r2SCAN+rVV10 gives Hg3Ti2O7 (Cmc21) a magnetic moment per atom of 0.00 Bohr magnetons per atom. r2SCAN+rVV10 gives Sr-åkermanite (Sr<sub>2</sub>MgSi<sub>2</sub>O<sub>7</sub>) a magnetic moment per atom of 0.00 Bohr magnetons per atom. r2SCAN meta-GGA gives La<sub>3</sub>RuIn (No. 194) a magnetic moment per atom of 0.00 Bohr magnetons per atom. r2SCAN+rVV10 predicts that Aurivillius-phase BaBi<sub>2</sub>Nb<sub>2</sub>O<sub>9</sub> has a magnetic moment per atom of 0.00 Bohr magnetons per atom. HSE06 hybrid DFT gives Mg6SeS5 (C2/m) a magnetic moment per atom of 0.00 Bohr magnetons per atom. r2SCAN meta-GGA gives Hf3SiC (Cmcm) a magnetic moment per atom of 0.00 Bohr magnetons per atom. r2SCAN meta-GGA gives Li<sub>4</sub>LaGe<sub>2</sub> (No. 136) a magnetic moment per atom of 0.00 Bohr magnetons per atom. r2SCAN meta-GGA predicts that TiNb<sub>3</sub>Al<sub>2</sub>C<sub>2</sub> (No. 156) has a magnetic moment per atom of 0.00 Bohr magnetons per atom. r2SCAN+U gives Na<sub>2</sub>Gd<sub>2</sub>Ti<sub>3</sub>O<sub>10</sub> (No. 139) a magnetic moment per atom of 0.00 Bohr magnetons per atom. r2SCAN+rVV10 predicts that Sm<sub>2</sub>PbTe (No. 141) (remark: 4f moments left out) has a magnetic moment per atom of 0.00 Bohr magnetons per atom. r2SCAN+rVV10 gives BaMgTe2 (Pnma) a magnetic moment per atom of 0.00 Bohr magnetons per atom. r2SCAN meta-GGA gives ScReAl (Imma) a magnetic moment per atom of 0.00 Bohr magnetons per atom.